Computed values

## tetragonal Pb2FeNbO6 (I4mm)
r2SCAN+U, an upper bound results
polarisation switching energy barrier Eb: 13.2 meV atom⁻¹

## rhombohedral FeAlO3 (R3c)
r2SCAN+U, an upper bound results
polarisation switching energy barrier Eb: 125.3 meV atom⁻¹